Simulation summary

## (0001) surface of β-Si3N4 covered by 6.0 NH2 and 6.0 NH per nm², reaction N-H* + SiHCl3 → N-SiHCl2* + HCl (first ligand exchange), cell cross-section 1.50 nm² parallel to the surface
RPBE//r2SCAN+rVV10 results
remark: not checked against measurements
adsorption energy before reaction (negative if bound): 0.40 eV

## clean InN(11-20), reaction GeH4(g) → GeH3* + H* (dissociative adsorption; GeH3 goes to the N atom and H to the In atom) at two bonded surface atoms (bare In and bare N), 1.40 nm² cell
ωB97M-V//r2SCAN+rVV10 results
remark: not checked against measurements
adsorption energy before reaction (negative if bound): -0.54 eV
reaction energy (from the separated reactants to the product): -1.71 eV

## fluorinated bixbyite In2O3(111) with 3.4 F/nm², ligand transfer F* + Al(C2H5)3 → C2H5* + AlF(C2H5)2, which hands C2H5 to a top In atom (originally bonded to 3 O and 3 F), simulation cell with a 1.78 nm² cross-section parallel to the surface
RPBE//r2SCAN+rVV10 results
remark: not checked against measurements; the reagent may bind far more strongly at the surface's O
adsorption energy before reaction (negative if bound): -0.10 eV

## TaN(0001) (θ phase), NH-terminated with every next-layer N site filled by NH, reaction N-TaCl4* + NH2 → N-TaCl3(NH2)* + Cl (ligand's substitution by a radical; following N-H* + TaCl5 → N-TaCl4* + HCl; the grafted Ta is bonded to one N of the surface), cell cross-section 0.89 nm² parallel to the surface
RPBE//r2SCAN+rVV10 results
remark: not checked against measurements; its electronic state is in doubt
adsorption energy before reaction (negative if bound): -0.73 eV
reaction energy (from the separated reactants to the separated products): 0.39 eV
reaction energy (from the separated reactants to the adsorbed products, before desorption): -1.24 eV
desorption energy of the gaseous product: 1.62 eV

## (001) facet of SnF4, ligand transfer F* + Hhfac → hfac* + HF, which hands hfac to a top Sn atom (originally bonded to 6 F), simulation cell with a 1.65 nm² cross-section parallel to the surface
HSE06-D3(BJ)//r2SCAN+rVV10 results
remark: not checked against measurements
adsorption energy before reaction (negative if bound): -0.30 eV
reaction energy (from the separated reactants to the separated products): 0.16 eV
reaction energy (from the separated reactants to the adsorbed products, before desorption): 0.17 eV
desorption energy of the gaseous product: -0.01 eV

## clean GaN(000-1) 2x2, Ga adatom model, reaction NH2N(CH3)2(g) → NH2* + N(CH3)2* (dissociative adsorption; NH2 goes to the N rest atom and N(CH3)2 to the Ga adatom) at an adatom and the nearest rest atom (bare Ga and bare N), cell cross-section 1.05 nm² parallel to the surface
HSE06-D3(BJ)//r2SCAN+rVV10 results
remark: not checked against measurements
adsorption energy before reaction (negative if bound): -2.15 eV
reaction energy (from the separated reactants to the product): -2.80 eV

## hydroxylated α-cristobalite SiO2(101) (single silanols, 4.9 OH/nm²), reaction La-O-H* + InMe3 → La-O-InMe2* + CH4 (next cycle's ligand exchange; following O-H* + LaCp3 → O-La(C5H5)2* + CpH and then O-La(C5H5)2* + H2O → O-La(C5H5)(OH)* + CpH and then O-La(C5H5)(OH)* + H2O → O-La(OH)2* + CpH; the grafted La is bonded to two O and two OH of the surface), calculated in a cell of 1.63 square nanometers
RPBE//r2SCAN+rVV10 results
remark: not checked against measurements; the reference surface relaxed to a lower form; the starting fragment isn't quite the equation's
adsorption energy before reaction (negative if bound): -0.08 eV
reaction energy (from the separated reactants to the separated products): -1.23 eV
reaction energy (from the separated reactants to the adsorbed products, before desorption): -1.17 eV
desorption energy of the gaseous product: -0.06 eV

## bare a-Al2O3, etch step CF3I(g) → CF3 (on 1 O) + I (on 1 Al), with the surface's O-Al and O-Al formed, and O-Al parted (CF3I breaking its C-I bond), computational cell spanning 1.11 nm² in the surface plane
HSE06-D3(BJ)//r2SCAN+rVV10 results
remark: not checked against measurements; one patch of a glass that a learned potential made
adsorption energy before reaction (negative if bound): -0.60 eV
reaction energy (from the separated reactants to the product): -1.94 eV

## uncovered TiN(100) surface, reaction MeOH → OMe* + H* (dissociative adsorption), cell cross-section 1.16 nm² parallel to the surface
rev-vdW-DF2//r2SCAN+rVV10 results
remark: not checked against measurements; its electronic state is in doubt
adsorption energy before reaction (negative if bound): -0.73 eV
reaction energy (from the separated reactants to the product): -0.62 eV
reaction energy (from the separated reactants to the product, at the best site found): -0.94 eV

## I-terminated Ge(100)-(2×1) (one I per dimer atom), etch step (*Ge)2(*GeI)GeI + HI(g) → (*Ge)2GeI2 + *GeHI (HI breaking the Ge-Ge dimer bond), computational cell spanning 1.28 nm² in the surface plane
HSE06-D3(BJ)//r2SCAN+rVV10 results
remark: not checked against measurements
adsorption energy before reaction (negative if bound): -0.29 eV
reaction energy (from the separated reactants to the product): 0.82 eV

## slab of Si(111) whose top-layer atoms are each capped with one Cl, etch step (*Si)3SiCl + NH3(g) → (*Si)3Si(NH2) + HCl(g) (NH3 replacing Cl), computational cell spanning 1.15 nm² in the surface plane
HSE06-D3(BJ)//r2SCAN+rVV10 results
remark: not checked against measurements
adsorption energy before reaction (negative if bound): -0.12 eV
reaction energy (from the separated reactants to the separated products): 0.43 eV
reaction energy (from the separated reactants to the adsorbed products, before desorption): 0.16 eV
desorption energy of the gaseous product: 0.27 eV

## hydroxylated β-Ga2O3(010) with 5.8 terminal and 5.8 bridging OH/nm², reaction O-InCl2* + H2O → O-InCl(OH)* + HCl (co-reactant's ligand exchange; following O-H* + InCl3 → O-InCl2* + HCl; the grafted In is bonded to one O and two OH of the surface), cell cross-section 1.37 nm² parallel to the surface
ωB97M-V//r2SCAN+rVV10 results
remark: not checked against measurements
adsorption energy before reaction (negative if bound): -0.83 eV
reaction energy (from the separated reactants to the separated products): 0.41 eV
reaction energy (from the separated reactants to the adsorbed products, before desorption): 0.18 eV
desorption energy of the gaseous product: 0.24 eV

## AlSb(110) clean surface, reaction GaCl3(g) → GaCl2* + Cl* (dissociative adsorption; GaCl2 goes to the Sb atom and Cl to the Al atom) at two bonded surface atoms (bare Al and bare Sb), cell cross-section 1.61 nm² parallel to the surface
ωB97M-V//r2SCAN+rVV10 results
remark: not checked against measurements
adsorption energy before reaction (negative if bound): -2.55 eV

## otherwise adsorbate-free AlN(10-10) surface, reaction H2(g) + Cl* → H* + HCl(g) (exchange with a surface group; the molecule's H atom bonds to the surface group's Cl atom, and the rest of the molecule stays on the surface) at a surface Al atom, with an H-terminated N neighbour, 1.23 nm² supercell
RPBE//r2SCAN+rVV10 results
remark: not checked against measurements
adsorption energy before reaction (negative if bound): -0.06 eV
reaction energy (from the separated reactants to the separated products): 2.09 eV

## bare WO3(001) slab of the monoclinic polymorph, reaction TiCl4 → TiCl3* + Cl* (dissociative adsorption), cell cross-section 1.08 nm² parallel to the surface
rev-vdW-DF2//r2SCAN+rVV10 results
remark: not checked against measurements
adsorption energy before reaction (negative if bound): -0.83 eV
reaction energy (from the separated reactants to the product): -0.53 eV
reaction energy (from the separated reactants to the product, at the best site found): -0.51 eV

## hydroxylated rutile SnO2(110) with 4.7 terminal OH and 4.7 bridging OH per nm², reaction O-H* + SnBr4 → O-SnBr3* + HBr (first ligand exchange), cell cross-section 1.29 nm² parallel to the surface
rev-vdW-DF2//r2SCAN+rVV10 results
remark: not checked against measurements; sensitive to the slab's thickness
adsorption energy before reaction (negative if bound): -0.42 eV
reaction energy (from the separated reactants to the separated products): 0.37 eV
reaction energy (from the separated reactants to the adsorbed products, before desorption): 0.12 eV
desorption energy of the gaseous product: 0.25 eV

## 2×1-reconstructed Si0.5Ge0.5(100) surface, one Cl per dimer atom, etch step (*Si)2SiCl2 + Cl(g) → (*Si)SiCl3 + *Si• (Cl• breaking the Si-Si back bond; once the site has reacted with 1 Cl2), initial Si coordination: Cl at 2.04, Cl at 2.06, Si at 2.33, Si at 2.34 Å, lateral cell area 1.22 nm²
r2SCAN+rVV10 results
remark: not checked against measurements; includes the strain of a crowded layer; one random arrangement of the alloy; without the halogen atom's spin-orbit coupling
adsorption energy before reaction (negative if bound): -0.43 eV

## (-111) facet of HfF4, ligand transfer F* + Si(CH3)4 → CH3* + SiF(CH3)3, which hands CH3 to a top Hf atom (originally bonded to 6 F), simulation cell with a 1.78 nm² cross-section parallel to the surface
r2SCAN+rVV10 results
remark: not checked against measurements
adsorption energy before reaction (negative if bound): -0.50 eV
reaction energy (from the separated reactants to the separated products): 0.69 eV
reaction energy (from the separated reactants to the adsorbed products, before desorption): 0.02 eV
desorption energy of the gaseous product: 0.67 eV

## OH-covered wurtzite ZnO(0001) with 5.6 bridging OH groups per nm², reaction OH* + NH3 → NH2* + H2O (surface group's replacement), cell cross-section 1.08 nm² parallel to the surface
HSE06-D3(BJ)//r2SCAN+rVV10 results
remark: not checked against measurements; the polar slab has an unscreened field
adsorption energy before reaction (negative if bound): -1.18 eV

## LiF(100), ligand transfer F* + TaCl5 → Cl* + TaFCl4, which hands Cl to a top Li atom (originally bonded to 5 F), 1.18 nm² cell
HSE06-D3(BJ)//r2SCAN+rVV10 results
remark: not checked against measurements
adsorption energy before reaction (negative if bound): -1.75 eV
reaction energy (from the separated reactants to the separated products): -0.10 eV
reaction energy (from the separated reactants to the adsorbed products, before desorption): -1.57 eV
desorption energy of the gaseous product: 1.48 eV

## MgCl2(10-14), ligand transfer Cl* + CH3COOH → CH3COO* + HCl, which hands CH3COO to a top Mg atom (originally bonded to 5 Cl), 1.56 nm² cell
RPBE//r2SCAN+rVV10 results
remark: not checked against measurements
adsorption energy before reaction (negative if bound): -0.58 eV
reaction energy (from the separated reactants to the separated products): 0.15 eV
reaction energy (from the separated reactants to the adsorbed products, before desorption): 0.31 eV
desorption energy of the gaseous product: -0.17 eV
reaction energy (from the separated reactants to the separated products, in the surface's lowest form found): 0.28 eV

## hydroxylated MgO(111), with 13.1 bridging OH per nm², reaction O-H* + ZnEt2 → O-ZnEt* + C2H6 (first ligand exchange), calculated in a cell of 0.91 square nanometers
HSE06-D3(BJ)//r2SCAN+rVV10 results
remark: not checked against measurements
adsorption energy before reaction (negative if bound): -0.90 eV
reaction energy (from the separated reactants to the separated products): -1.46 eV
reaction energy (from the separated reactants to the adsorbed products, before desorption): -1.80 eV
desorption energy of the gaseous product: 0.35 eV

## bixbyite Y2O3(111) with a bridging hydroxyl coverage of 3.1 OH/nm², reaction O-Y(C5H5)2* + H2O → O-Y(C5H5)(OH)* + CpH (co-reactant's ligand exchange; following O-H* + YCp3 → O-Y(C5H5)2* + CpH; the grafted Y is bonded to one O and one OH of the surface), cell cross-section 1.94 nm² parallel to the surface
HSE06-D3(BJ)//r2SCAN+rVV10 results
remark: not checked against measurements
adsorption energy before reaction (negative if bound): -1.06 eV
reaction energy (from the separated reactants to the separated products): 0.22 eV
reaction energy (from the separated reactants to the separated products, at the best site found): -0.09 eV
reaction energy (from the separated reactants to the adsorbed products, before desorption): -0.34 eV
desorption energy of the gaseous product: 0.56 eV

## GaAs (001) (clean, c(4x4) beta reconstruction), reaction AsH2C(CH3)3(g) → AsHC(CH3)3* + H* (dissociative adsorption) at the two atoms of one dimer (bare As and bare As), at the center dimer of a dimer block, 1.28 nm² supercell
r2SCAN+rVV10 results
remark: not checked against measurements
adsorption energy before reaction (negative if bound): -0.49 eV
reaction energy (from the separated reactants to the product, at the best site found): -0.70 eV

## otherwise clean InAs(001)-β2(2×4), reaction H2(g) + Cl* → H* + HCl(g) (exchange with a surface group; the molecule's H atom bonds to the surface group's Cl atom, and the rest of the molecule stays on the surface) at a surface In atom at the trench's edge, a neighbouring As bears H, 2.96 nm² cell
RPBE//r2SCAN+rVV10 results
remark: not checked against measurements
adsorption energy before reaction (negative if bound): 0.03 eV
reaction energy (from the separated reactants to the separated products): 1.06 eV
reaction energy (from the separated reactants to the adsorbed products, before desorption): 1.27 eV
desorption energy of the gaseous product: -0.21 eV

## bare (110) facet of RuO2, etch step CH3F(g) → CH3 (on 1 Ru) + F (on 1 Ru) (CH3F breaking its C-F bond), simulation cell with a 1.18 nm² cross-section parallel to the surface
RPBE//r2SCAN+rVV10 results
remark: not checked against measurements; its electronic state is in doubt; r2SCAN+rVV10's magnetism here may be an artefact
adsorption energy before reaction (negative if bound): -0.11 eV
reaction energy (from the separated reactants to the product): -0.01 eV

## bare Ni(111), etch step HF(g) → F (on 3 Ni) + H (on 3 Ni) (HF breaking its H-F bond), 0.83 nm² cell
r2SCAN+rVV10 results
remark: not checked against measurements
adsorption energy before reaction (negative if bound): -0.26 eV
reaction energy (from the separated reactants to the product): -1.19 eV

## adsorbate-free Co(0001), reaction SiMe3(NMe2) → SiMe3* + NMe2* (dissociative adsorption), cell cross-section 0.84 nm² parallel to the surface
rev-vdW-DF2//r2SCAN+rVV10 results
remark: not checked against measurements
adsorption energy before reaction (negative if bound): -0.84 eV
reaction energy (from the separated reactants to the product): -0.95 eV